Relaxed structures from a DFT study of an ordered monolayer of the silanetriol C18H40O3Si (O-H* + R-Si(OH)3 → O-Si(OH)2R* + H2O, R = octadecyl) on hydroxylated monoclinic HfO2(-111), with 2.3 terminal OH and 2.3 bridging OH per nm²

They can include metastable forms, forms that only their symmetry keeps from distorting, and reference structures, such as a clean host or a free molecule. Many lattices were held, and may come from another functional. Learned potentials proposed many of the starting structures, and made any amorphous part.

A slab (36 C, 80 H, 12 Hf, 30 O and 2 Si atoms), relaxed in rev-vdW-DF2 with the first 15 atoms held:
160
Lattice="6.2653 3.6776 0 -5.6051 3.6776 0 0 0 54" pbc="T T F"
H 0.147 4.444 1
O 0.931 4.414 1.553
H 1.708 5.996 1.786
O -4.044 3.063 2.193
O 4.985 4.115 2.716
O -1.425 4.201 2.89
O 1.743 1.993 3.307
Hf -2.37 2.307 3.262
Hf 3.756 2.563 3.466
Hf 0.655 3.842 3.483
O 2.648 4.372 3.526
Hf 0.508 0.409 3.786
O 0.212 5.793 4.186
O -0.556 2.245 4.377
O -3.368 3.201 4.727
O 3.698 2.774 5.434
O 1.014 3.826 5.798
O 0.205 0.302 5.95
Hf -0.119 5.66 6.296
Hf -0.268 2.289 6.574
O -1.386 4.085 6.597
O -2.241 1.675 6.699
Hf -3.356 3.487 6.75
Hf 2.771 3.785 6.998
O 1.772 1.796 7.346
O 1.619 5.628 7.517
O 4.536 2.948 7.86
O -0.271 2.578 8.628
O -3.036 3.491 8.921
O 2.439 3.7 9.11
Hf 1.455 1.678 9.461
Hf 1.96 5.641 9.766
Hf 4.483 3.192 9.871
O -5.376 3.777 9.899
O 0.027 5.074 9.928
Hf -1.272 3.537 10.147
O -2.358 5.327 10.431
O -2.205 1.571 10.451
O 0.575 2.544 11.22
O 1.992 5.494 11.828
O -2.037 3.251 12.108
O 4.23 3.575 12.115
Si 3.574 5.283 12.26
H -4.833 3.449 12.644
H 5.099 3.641 12.627
H -2.44 4.055 12.593
H 3.212 2.461 12.74
Si 0.929 2.086 12.795
O 0.298 0.55 13.052
O 2.545 1.78 13.063
H 0.842 4.313 13.588
H -0.727 3.581 13.753
C 0.332 3.405 13.974
C 3.655 5.13 14.154
H 3.171 4.168 14.409
H -1.558 1.331 14.47
H -2.832 3.554 14.672
H 1.932 6.327 14.68
C -3.265 2.576 14.948
C 0.48 3.343 15.506
H -1.253 4.604 15.749
H 0.265 5.486 15.707
H 1.544 3.306 15.804
H 0.019 2.42 15.903
C -0.21 4.576 16.12
C -3.169 2.442 16.468
H -3.421 4.56 16.737
H -2.109 2.403 16.782
H -4.923 3.65 16.768
H 2.643 5.165 16.798
C -3.874 3.625 17.122
C -0.241 4.683 17.648
H 3.566 2.208 17.705
H 5.05 3.151 17.651
H 0.79 4.708 18.05
H -0.712 3.778 18.079
C -1.01 5.931 18.111
C -3.866 3.665 18.645
H 1.44 2.121 18.715
H -0.05 1.186 18.757
H -2.824 3.681 19.019
H 1.945 6.42 19.053
C 0.984 1.213 19.154
H 2.706 3.639 19.62
H 4.186 4.593 19.566
C -1.087 6.127 19.628
C 3.729 3.701 20.037
H -0.063 6.188 20.046
H -1.547 5.235 20.094
H 0.624 3.499 20.642
C 0.932 1.36 20.67
H -0.865 2.557 20.677
H 0.47 0.46 21.118
H 1.961 1.403 21.077
C 0.158 2.605 21.098
H -2.938 2.38 21.504
H 1.839 5.115 21.538
C 3.644 3.913 21.552
H 3.181 3.024 22.02
H 4.667 3.971 21.972
C 2.861 5.165 21.962
H -0.233 4.936 22.549
C 0.071 2.795 22.61
H -1.726 3.999 22.579
H 1.092 2.843 23.035
C -0.706 4.048 23.009
H -0.401 1.905 23.069
H -3.798 3.829 23.447
C 2.768 5.361 23.479
H 0.972 6.574 23.469
H -2.476 1.729 23.904
C -4.273 2.937 23.897
H 2.297 4.47 23.935
H 3.012 1.786 24.486
H 4.512 2.715 24.463
C -0.804 4.247 24.519
C -1.574 5.505 24.918
H -1.283 3.361 24.977
H 0.216 4.289 24.95
H -0.547 0.673 25.403
H 0.957 1.593 25.385
C -4.368 3.123 25.414
C 0.473 0.704 25.833
H -3.347 3.156 25.842
H 1.416 5.912 25.864
H 2.149 3.245 26.405
H 3.653 4.166 26.386
C -1.674 5.698 26.43
C 3.168 3.279 26.838
H -2.157 4.811 26.881
H -0.654 5.731 26.862
C 0.376 0.89 27.349
H -1.401 2.126 27.323
H 0.107 3.037 27.311
H 1.396 0.918 27.78
C -0.383 2.153 27.76
H 6.154 3.682 27.797
H 1.293 4.708 28.322
H 2.802 5.619 28.308
C 3.069 3.471 28.351
H 2.581 2.587 28.805
H 4.088 3.502 28.782
C 2.311 4.735 28.757
H -2.257 3.596 29.208
H -0.745 4.496 29.202
C -0.491 2.352 29.274
H -0.989 1.475 29.728
H 0.523 2.379 29.715
C -1.248 3.625 29.66
H -4.312 3.417 30.276
C 2.209 4.925 30.272
H 0.426 6.186 30.287
H 1.713 4.042 30.714
H 3.227 4.941 30.702
C 1.458 6.194 30.675
C -1.368 3.837 31.169
H -1.915 4.765 31.403
H -1.906 3.003 31.648
H -0.376 3.906 31.642
H 1.401 6.302 31.77

A slab (36 C, 80 H, 12 Hf, 30 O and 2 Si atoms), relaxed in rev-vdW-DF2 with the first 15 atoms held:
160
Lattice="6.2653 3.6776 0 -5.6051 3.6776 0 0 0 54" pbc="T T F"
H 0.147 4.444 1
O 0.931 4.414 1.553
H 1.708 5.996 1.786
O -4.044 3.063 2.193
O 4.985 4.115 2.716
O -1.425 4.201 2.89
O 1.743 1.993 3.307
Hf -2.37 2.307 3.262
Hf 3.756 2.563 3.466
Hf 0.655 3.842 3.483
O 2.648 4.372 3.526
Hf 0.508 0.409 3.786
O 0.212 5.793 4.186
O -0.556 2.245 4.377
O -3.368 3.201 4.727
O 3.707 2.785 5.436
O 1.017 3.843 5.797
O 0.198 0.294 5.952
Hf -0.115 5.661 6.296
Hf -0.269 2.293 6.574
O -1.387 4.086 6.57
O -2.238 1.675 6.715
Hf -3.352 3.495 6.746
Hf 2.764 3.782 7.001
O 1.77 1.799 7.31
O 1.627 5.632 7.536
O 4.524 2.924 7.876
O -0.229 2.63 8.612
O -3.043 3.575 8.904
O 2.383 3.645 9.1
Hf 1.481 1.689 9.451
Hf 1.984 5.633 9.73
Hf 4.478 3.219 9.854
O -5.374 3.774 9.897
O 0.038 5.049 9.966
O -2.218 1.565 10.123
Hf -1.284 3.489 10.142
O -2.344 5.332 10.505
O 0.565 2.5 11.245
O 1.96 5.593 11.857
O -1.993 3.126 12.215
O 4.096 3.927 12.306
H -4.948 3.325 12.542
H -2.39 3.994 12.61
H 3.143 2.392 12.722
H 5.045 3.909 12.7
Si 3.358 5.418 12.658
Si 0.902 1.975 12.777
O 0.271 0.444 13.037
O 2.539 1.674 13.047
H -0.475 3.764 13.817
H 1.245 3.972 13.921
C 0.445 3.228 14.089
C 3.233 5.482 14.545
H 3.514 3.344 14.8
H 2.168 5.529 14.844
H -2.593 2.756 14.899
H 4.997 4.269 14.905
C 3.935 4.28 15.206
H 0.957 0.762 15.578
C 0.403 2.857 15.591
H 2.33 1.852 15.726
H -0.638 2.622 15.87
C 1.289 1.7 16.062
H 0.659 3.763 16.176
C 3.888 4.188 16.731
H -1.328 5.737 16.72
H 0.12 6.735 16.81
H 2.84 4.113 17.079
H -1.968 1.43 17.189
C 4.691 2.969 17.198
C 1.267 1.524 17.582
H -3.979 3.07 17.59
H -2.513 4.043 17.667
H 0.219 1.441 17.932
H 1.67 2.435 18.065
C -3.549 3.979 18.053
H -0.506 4.302 18.622
H 0.963 5.274 18.687
C -0.86 6.437 18.71
H 3.717 2.68 19.112
C -0.06 5.194 19.103
H 5.187 3.652 19.193
H -1.701 2.624 19.611
C -3.512 3.807 19.572
H 3.084 5.346 19.565
C -2.729 2.571 20.019
H -4.547 3.747 19.962
H -3.071 4.71 20.035
H 0.359 2.827 20.524
H 1.84 3.784 20.574
C 0.027 4.967 20.612
C 0.819 3.716 20.997
H -0.995 4.897 21.032
H 0.485 5.853 21.091
H -0.853 1.2 21.546
C -2.659 2.392 21.536
H 3.926 3.93 21.502
H 2.579 6.017 21.948
H -2.201 3.289 21.994
C 4.387 4.825 21.961
H 1.233 1.36 22.441
H 2.718 2.309 22.488
C 0.911 3.501 22.508
C 1.695 2.25 22.908
H -0.111 3.441 22.931
H 1.373 4.39 22.977
H -0.819 6.168 23.425
C 4.468 4.632 23.476
H 0.667 7.114 23.464
H -1.335 1.846 23.938
C 5.25 3.383 23.887
H 3.444 4.577 23.894
C 1.78 2.048 24.421
H -3.51 3.583 24.376
H -2.021 4.527 24.41
H 0.757 1.993 24.841
C -3.044 4.476 24.833
H 2.243 2.939 24.885
H 0.052 4.72 25.344
C 5.338 3.183 25.4
H 1.538 5.666 25.38
H 4.316 3.127 25.822
C 0.517 5.611 25.805
H -0.463 0.397 25.862
H -2.638 2.147 26.314
H -1.151 3.093 26.345
C -2.956 4.288 26.348
C -2.173 3.043 26.768
H -3.978 4.237 26.769
H -2.492 5.184 26.802
H 0.92 3.27 27.256
H 2.411 4.209 27.283
C 0.612 5.411 27.318
C 1.393 4.158 27.717
H -0.409 5.357 27.744
H 1.08 6.3 27.779
H 4.48 4.389 28.244
H -0.291 1.645 28.271
C -2.086 2.855 28.283
C -1.312 1.602 28.698
H -3.108 2.809 28.706
H -1.615 3.747 28.74
H 1.78 1.804 29.13
H 3.281 2.723 29.15
C 1.501 3.944 29.228
C 2.271 2.676 29.6
H 0.486 3.899 29.666
H 1.987 4.822 29.693
C -1.22 1.411 30.213
H -5.031 3.842 30.229
H -0.285 6.599 30.217
C 5.807 3.826 30.617
H 4.025 5.059 30.635
H -0.738 2.298 30.662
C 2.392 2.446 31.105
H -2.657 5.199 31.33
H 1.4 2.361 31.576
H 2.92 3.28 31.596
H 5.865 3.718 31.712

A slab (36 C, 80 H, 12 Hf, 30 O and 2 Si atoms), relaxed in rev-vdW-DF2 with the first 15 atoms held:
160
Lattice="6.2653 3.6776 0 -5.6051 3.6776 0 0 0 54" pbc="T T F"
H 0.147 4.444 1
O 0.931 4.414 1.553
H 1.708 5.996 1.786
O -4.044 3.063 2.193
O 4.985 4.115 2.716
O -1.425 4.201 2.89
O 1.743 1.993 3.307
Hf -2.37 2.307 3.262
Hf 3.756 2.563 3.466
Hf 0.655 3.842 3.483
O 2.648 4.372 3.526
Hf 0.508 0.409 3.786
O 0.212 5.793 4.186
O -0.556 2.245 4.377
O -3.368 3.201 4.727
O 3.703 2.777 5.436
O 1.017 3.842 5.8
O 0.198 0.292 5.95
Hf -0.117 5.661 6.3
Hf -0.27 2.292 6.569
O -1.389 4.088 6.578
O -2.241 1.678 6.709
Hf -3.354 3.498 6.747
Hf 2.771 3.776 7.007
O 1.756 1.797 7.321
O 1.634 5.629 7.539
O 4.53 2.935 7.872
O -0.236 2.626 8.607
O -3.062 3.619 8.915
O 2.378 3.615 9.102
Hf 1.448 1.697 9.469
Hf 1.966 5.613 9.723
Hf 4.484 3.218 9.875
O -0.011 5.054 9.893
O -2.211 1.572 10.024
O -5.362 3.759 9.961
Hf -1.312 3.486 10.124
O -2.395 5.352 10.632
O 0.402 2.581 11.222
O 2.024 5.117 11.744
O 4.437 3.852 12.118
H 2.874 2.106 12.18
O -2.152 3.006 12.182
Si 3.417 5.128 12.543
H 5.309 3.963 12.616
H -2.555 3.765 12.668
Si 0.777 2.528 12.829
O 2.375 2.144 13.056
H -0.732 4.393 13.353
O 0.066 1.142 13.508
H 0.904 4.808 13.662
C 0.179 4.006 13.836
H 0.713 0.608 14.008
C 3.332 5.097 14.413
H -3.081 3.569 14.7
H 2.819 4.17 14.72
H 1.623 6.376 14.658
H -1.896 1.329 14.776
C -3.6 2.646 15.031
C -0.088 3.865 15.348
H -1.778 5.217 15.422
H -0.709 2.976 15.562
H -0.227 6.017 15.563
H 0.865 3.697 15.888
C -0.783 5.122 15.901
H 0.236 0.321 16.584
H 1.791 1.15 16.637
C -3.663 2.677 16.555
H 2.069 5.46 16.925
H -2.638 2.617 16.97
C -4.358 3.948 17.034
H 2.941 2.819 17.438
C -0.936 5.189 17.424
H 4.481 3.669 17.479
H -1.484 4.301 17.791
C 3.952 2.787 17.889
H 0.064 5.138 17.899
H -0.63 1.667 18.502
H 0.895 2.549 18.523
C -4.485 4.077 18.547
C 0.381 1.671 18.956
H -3.479 4.066 19.008
H 1.254 6.87 18.953
C 3.831 2.934 19.409
H 2.07 4.198 19.406
H 3.591 5.089 19.412
H 3.318 2.048 19.828
C 3.088 4.203 19.844
H 4.843 2.931 19.86
H -1.518 3.083 20.422
H -0.009 3.993 20.418
C 0.256 1.847 20.466
H -0.245 0.961 20.901
H 1.267 1.867 20.918
C -0.503 3.11 20.865
H -3.562 2.845 21.349
C 2.98 4.373 21.363
H 1.199 5.605 21.356
H 2.49 3.482 21.8
H 3.997 4.396 21.802
C 2.218 5.631 21.789
H -2.396 4.52 22.345
H -0.893 5.441 22.331
C -0.613 3.296 22.376
H -1.101 2.408 22.822
H 0.403 3.327 22.815
C -1.379 4.554 22.78
H -4.435 4.279 23.279
C 2.114 5.809 23.307
H 0.328 7.034 23.292
H -3.133 2.163 23.742
C -4.918 3.389 23.725
H 1.63 4.919 23.751
H 2.341 2.287 24.27
H 3.844 3.208 24.258
C -1.481 4.74 24.293
C 3.359 2.319 24.704
H -1.965 3.851 24.74
H -0.462 4.772 24.726
H -1.201 1.122 25.219
H 0.302 2.044 25.204
C -5.021 3.574 25.241
C -0.182 1.156 25.653
H -4.003 3.607 25.676
H 0.76 6.364 25.689
C 3.26 2.497 26.219
H 1.475 3.722 26.209
H 2.978 4.643 26.194
H 4.279 2.527 26.65
C 2.495 3.753 26.639
H -2.828 5.284 26.662
H -2.068 2.576 27.13
H -0.564 3.493 27.117
C -0.287 1.347 27.168
H 0.731 1.381 27.603
C -1.052 2.61 27.57
H 5.493 4.139 27.618
H 0.621 5.164 28.14
H 2.128 6.078 28.129
C 2.4 3.931 28.155
H 1.915 3.042 28.601
H 3.42 3.96 28.584
C 1.64 5.19 28.573
H -2.937 4.05 29.006
H -1.431 4.959 28.998
C -1.166 2.815 29.082
H -1.661 1.938 29.539
H -0.153 2.849 29.526
C -1.929 4.087 29.46
H -4.985 3.858 30.111
C 1.543 5.368 30.089
H -0.244 6.623 30.113
H 1.053 4.479 30.527
H 2.562 5.386 30.516
C 0.788 6.631 30.502
C -2.054 4.307 30.966
H -2.607 5.233 31.194
H -2.588 3.473 31.45
H -1.064 4.385 31.442
H 0.729 6.73 31.598

A slab (18 C, 42 H, 12 Hf, 28 O and 1 Si atoms), relaxed in rev-vdW-DF2 with the first 15 atoms held:
101
Lattice="6.2653 3.6776 0 -5.6051 3.6776 0 0 0 54" pbc="T T F"
H 0.147 4.444 1
O 0.931 4.414 1.553
H 1.708 5.996 1.786
O -4.044 3.063 2.193
O 4.985 4.115 2.716
O -1.425 4.201 2.89
O 1.743 1.993 3.307
Hf -2.37 2.307 3.262
Hf 3.756 2.563 3.466
Hf 0.655 3.842 3.483
O 2.648 4.372 3.526
Hf 0.508 0.409 3.786
O 0.212 5.793 4.186
O -0.556 2.245 4.377
O -3.368 3.201 4.727
O 3.698 2.767 5.434
O 1.012 3.827 5.8
O 0.206 0.301 5.949
Hf -0.119 5.659 6.298
Hf -0.272 2.286 6.575
O -1.388 4.088 6.6
O -2.248 1.676 6.686
Hf -3.356 3.493 6.752
Hf 2.773 3.782 6.994
O 1.767 1.796 7.358
O 1.622 5.627 7.519
O 4.543 2.96 7.865
O -0.306 2.554 8.615
O -3.037 3.5 8.924
O 2.448 3.689 9.096
Hf 1.448 1.69 9.483
Hf 1.953 5.641 9.737
O -0.003 5.088 9.85
Hf 4.48 3.187 9.88
O -5.367 3.783 9.945
Hf -1.276 3.533 10.149
O -2.207 1.571 10.46
O -2.374 5.336 10.532
O 0.519 2.717 11.091
H 1.052 3.433 11.526
O 1.968 5.111 11.729
O 4.428 3.659 12.131
O -2.028 3.117 12.19
Si 3.538 5.164 12.255
H 4.48 3.076 12.91
H -2.161 3.717 12.946
H 0.504 5.023 13.707
H 2.184 3.298 14.2
C 3.367 5.152 14.156
H -3.08 2.507 14.51
H 4.347 4.87 14.593
C 2.252 4.264 14.74
H -2.018 4.787 14.724
C 0.866 4.923 14.747
H 0.962 5.953 15.146
H -0.235 3.114 15.226
C -0.132 4.149 15.608
H 1.316 0.833 15.747
C -1.515 4.79 15.716
H 2.502 4.002 15.786
H -1.412 5.859 15.986
H -2.4 2.998 16.546
H 0.285 4.051 16.63
C -2.409 4.087 16.74
H 5.244 4.256 16.81
C -3.855 4.581 16.766
H 1.728 1.978 17.028
H 1.544 6.402 17.465
C -4.728 3.797 17.745
H -1.962 4.215 17.745
C -0.565 0.618 17.82
H 2.943 3.99 17.875
H -0.572 1.686 18.11
H -0.771 6.109 18.498
C 4.836 3.498 18.796
H -4.274 3.846 18.754
H 0.634 3.659 18.887
C 3.397 4.005 18.886
H 3.4 5.068 19.196
H 2.525 2.133 19.536
C 2.519 3.198 19.841
H 5.298 3.527 19.804
H -1.683 3.414 19.914
C 1.077 3.702 19.902
H 1.074 4.772 20.185
H 0.177 1.851 20.576
C 0.19 2.919 20.869
H -3.991 3.137 20.872
H 2.961 3.222 20.857
C -1.241 3.449 20.93
H -1.223 4.519 21.214
H -2.145 1.609 21.629
C -2.147 2.684 21.896
H 0.636 2.948 21.883
C -3.586 3.203 21.9
H -3.582 4.279 22.154
H 1.733 5.051 22.619
H 0.727 6.507 22.813
H -1.729 2.746 22.919
C 1.761 6.127 22.859
H 2.108 6.225 23.901

A slab (18 C, 42 H, 12 Hf, 28 O and 1 Si atoms), relaxed in rev-vdW-DF2 with the first 15 atoms held:
101
Lattice="6.2653 3.6776 0 -5.6051 3.6776 0 0 0 54" pbc="T T F"
H 0.147 4.444 1
O 0.931 4.414 1.553
H 1.708 5.996 1.786
O -4.044 3.063 2.193
O 4.985 4.115 2.716
O -1.425 4.201 2.89
O 1.743 1.993 3.307
Hf -2.37 2.307 3.262
Hf 3.756 2.563 3.466
Hf 0.655 3.842 3.483
O 2.648 4.372 3.526
Hf 0.508 0.409 3.786
O 0.212 5.793 4.186
O -0.556 2.245 4.377
O -3.368 3.201 4.727
O 3.708 2.778 5.433
O 1.014 3.847 5.798
O 0.197 0.292 5.955
Hf -0.107 5.657 6.284
Hf -0.279 2.292 6.592
O -1.391 4.089 6.568
O -2.248 1.672 6.713
Hf -3.353 3.5 6.754
Hf 2.753 3.783 6.982
O 1.769 1.797 7.314
O 1.622 5.643 7.559
O 4.529 2.918 7.853
O -0.264 2.627 8.611
O -3.048 3.555 8.94
O 2.385 3.655 9.059
Hf 1.469 1.716 9.466
Hf 2.037 5.63 9.742
Hf 4.474 3.193 9.799
O -5.378 3.788 9.954
O 0.078 5.091 10.046
O -2.233 1.481 10.244
Hf -1.278 3.528 10.219
O -2.351 5.373 10.535
O 0.574 2.628 11.095
H -0.132 0.404 11.626
O 2.264 5.991 11.941
H -3.036 2.528 12.222
O -1.543 3.126 12.278
H 1.662 6.579 12.462
O -0.259 0.641 12.591
Si -0.135 2.318 12.574
H 2.734 2.335 12.987
H 0.945 4.019 13.885
C 2.301 2.314 14.005
C 0.883 2.919 13.995
H -0.538 6.098 14.003
H -3.353 4.922 14.284
H 3.307 4.114 14.635
H 0.37 2.736 14.957
C 3.238 3.056 14.956
C -0.961 6.14 15.024
H 1.846 6.443 14.981
H -1.014 5.096 15.386
H -0.683 0.65 15.576
C 5.571 3.276 15.926
H -2.089 3.101 16.011
H 2.795 3.074 15.972
C 1.4 6.433 15.996
H 1.396 5.372 16.313
H 1.613 0.953 16.638
C -3.985 3.567 16.945
C -2.542 3.07 17.024
H 5.147 3.306 16.95
H 0.225 3.402 17.091
H -2.534 2.005 17.325
H -1.684 4.944 17.692
H -4.433 3.546 17.959
C -1.681 3.879 17.995
C -0.24 3.381 18.096
H 2.517 3.694 18.141
H -0.238 2.317 18.406
H 0.627 5.255 18.747
H -2.148 3.852 19
C 0.624 4.193 19.061
C 2.062 3.684 19.152
H 4.829 3.981 19.178
H 2.056 2.622 19.468
H 2.956 5.551 19.783
H 0.164 4.179 20.07
C 2.943 4.492 20.104
H 0.874 0.545 20.212
C 4.375 3.965 20.188
H 4.357 2.902 20.495
H -0.981 2.14 20.841
C -1.002 1.077 21.149
H 2.491 4.487 21.116
C 0.429 0.544 21.227
H -2.373 4.476 21.255
H 1.069 6.839 21.545
H 1.358 2.396 21.84
H -1.453 1.064 22.161
C 1.329 1.341 22.171
C -2.855 4.462 22.247
H -2.857 3.416 22.596
H -2.221 5.045 22.934
H 0.878 1.35 23.181

A slab (18 C, 42 H, 12 Hf, 28 O and 1 Si atoms), relaxed in rev-vdW-DF2 with the first 15 atoms held:
101
Lattice="6.2653 3.6776 0 -5.6051 3.6776 0 0 0 54" pbc="T T F"
H 0.147 4.444 1
O 0.931 4.414 1.553
H 1.708 5.996 1.786
O -4.044 3.063 2.193
O 4.985 4.115 2.716
O -1.425 4.201 2.89
O 1.743 1.993 3.307
Hf -2.37 2.307 3.262
Hf 3.756 2.563 3.466
Hf 0.655 3.842 3.483
O 2.648 4.372 3.526
Hf 0.508 0.409 3.786
O 0.212 5.793 4.186
O -0.556 2.245 4.377
O -3.368 3.201 4.727
O 3.719 2.807 5.435
O 1.024 3.851 5.797
O 0.198 0.296 5.956
Hf -0.115 5.664 6.301
O -1.398 4.09 6.511
Hf -0.269 2.304 6.57
O -2.228 1.677 6.748
Hf -3.351 3.508 6.742
Hf 2.772 3.779 7.005
O 1.766 1.811 7.307
O 1.639 5.631 7.536
O 4.492 2.858 7.901
O -0.216 2.75 8.583
O -2.989 3.611 8.894
O 2.382 3.67 9.11
Hf 1.488 1.729 9.443
O -5.367 3.797 9.612
Hf 2.014 5.674 9.692
Hf 4.501 3.246 9.888
Hf -1.281 3.554 10.123
O 0.086 5.088 10.11
O -2.232 1.562 10.151
O -2.366 5.37 10.578
O 0.397 2.431 11.145
O 2.003 6.049 11.872
O 5.366 3.858 12.088
H 0.596 6.94 12.133
H -2.767 2.641 12.26
O -1.76 2.9 12.293
H 1.763 5.223 12.339
Si -0.485 1.792 12.378
H -2.486 5.487 13.399
C 0.202 1.981 14.085
H -4.163 3.849 14.148
H 0.385 3.063 14.216
C 2.77 1.858 14.448
H 0.046 5.359 14.396
C 1.404 1.177 14.604
H -0.683 1.768 14.719
H 2.677 2.933 14.704
H -1.765 3.801 15.156
C -1.824 4.88 15.391
C -0.415 5.471 15.398
H 2.363 5.27 15.513
H -0.466 6.562 15.584
H 1.248 1.004 15.684
H 0.485 3.715 16.298
H -2.228 4.937 16.423
C 0.468 4.809 16.462
C 1.902 5.332 16.52
H -1.597 1.462 16.636
H 1.891 6.408 16.779
H 2.833 3.513 17.241
C 2.778 4.582 17.524
H -0.007 4.947 17.454
C -2.075 1.479 17.636
H 0.687 1.333 17.71
H -2.135 2.549 17.919
H 5.15 3.35 18.34
H 2.292 4.605 18.519
C 5.086 4.417 18.628
C 0.23 1.327 18.719
H -2.593 4.8 18.726
H 0.167 2.391 19.023
H -4.407 3.187 19.384
H 4.616 4.43 19.632
C -4.456 4.253 19.681
C -3.04 4.829 19.74
H -0.264 4.653 19.75
H 2.514 2.223 20.013
H -2.061 3.028 20.442
H 0.706 0.584 20.696
C -2.117 4.099 20.717
H 2.064 4.539 20.753
C -0.706 4.688 20.765
H -0.767 5.761 21.03
H 0.29 2.903 21.484
C 0.228 3.978 21.745
H -2.562 4.127 21.732
C 1.638 4.573 21.774
H 1.574 5.645 22.037
H 2.672 2.79 22.492
C 2.578 3.86 22.744
H 3.589 4.299 22.724
H -0.207 4.019 22.763
H 2.204 3.924 23.779

A slab (18 C, 42 H, 12 Hf, 28 O and 1 Si atoms), relaxed in rev-vdW-DF2 with the first 15 atoms held:
101
Lattice="6.2653 3.6776 0 -5.6051 3.6776 0 0 0 54" pbc="T T F"
H 0.147 4.444 1
O 0.931 4.414 1.553
H 1.708 5.996 1.786
O -4.044 3.063 2.193
O 4.985 4.115 2.716
O -1.425 4.201 2.89
O 1.743 1.993 3.307
Hf -2.37 2.307 3.262
Hf 3.756 2.563 3.466
Hf 0.655 3.842 3.483
O 2.648 4.372 3.526
Hf 0.508 0.409 3.786
O 0.212 5.793 4.186
O -0.556 2.245 4.377
O -3.368 3.201 4.727
O 3.716 2.794 5.432
O 1.019 3.851 5.796
O 0.195 0.294 5.957
Hf -0.109 5.662 6.288
O -1.394 4.089 6.527
Hf -0.275 2.301 6.591
O -2.237 1.673 6.741
Hf -3.349 3.508 6.749
Hf 2.758 3.78 6.988
O 1.766 1.804 7.305
O 1.631 5.641 7.546
O 4.501 2.87 7.875
O -0.234 2.712 8.605
O -2.996 3.586 8.918
O 2.387 3.672 9.07
Hf 1.48 1.721 9.45
O -5.38 3.792 9.698
Hf 2.028 5.657 9.699
Hf 4.503 3.236 9.824
O 0.102 5.103 10.148
Hf -1.283 3.554 10.199
O -2.247 1.519 10.255
O -2.351 5.397 10.548
O 0.492 2.467 11.124
O 2.175 6.211 11.855
H -3.153 2.765 12.197
H -4.775 3.16 12.207
O -1.601 3.175 12.302
Si -0.285 2.235 12.549
O -0.596 0.561 12.612
H 2.603 2.04 12.977
H 5.227 3.904 13.416
H 0.922 3.83 13.863
C 2.173 2.059 13.995
C 0.79 2.737 13.981
H -0.649 5.716 13.992
H -3.526 4.677 14.3
H 3.224 3.836 14.608
H 0.273 2.597 14.949
C 3.142 2.777 14.935
C -1.069 5.831 15.012
H 1.753 6.119 14.952
H -1.147 4.797 15.393
H 5.5 4.021 15.582
C -0.124 6.637 15.908
H -2.175 2.786 15.984
H 2.709 2.821 15.954
C 1.31 6.111 15.968
H 1.302 5.051 16.286
H -4.079 4.307 16.613
H 5.061 2.985 16.933
C -4.072 3.242 16.919
C -2.629 2.746 16.995
H 0.136 3.091 17.066
H 3.645 5.356 17.29
H -1.782 4.618 17.684
H -4.518 3.219 17.934
C -1.772 3.549 17.975
C -0.328 3.061 18.071
H 2.426 3.42 18.099
H -0.319 1.995 18.374
H 0.521 4.938 18.739
H -2.239 3.508 18.979
C 0.533 3.872 19.04
C 1.978 3.379 19.112
H 4.741 3.738 19.12
H 1.988 2.311 19.402
H 2.841 5.246 19.788
C 4.297 3.681 20.134
H 0.082 3.84 20.052
C 2.853 4.177 20.078
H -4.814 3.998 20.155
H 4.308 2.609 20.409
H -1.098 1.857 20.833
C -1.092 0.785 21.112
H 2.412 4.136 21.094
C 0.351 0.287 21.171
H -2.466 4.311 21.171
H 1.022 6.575 21.469
H 1.214 2.155 21.825
C 1.233 1.092 22.127
H 4.727 4.411 22.124
C -2.928 4.271 22.172
H -2.879 3.224 22.514
H -2.306 4.877 22.85
H 0.795 1.056 23.142
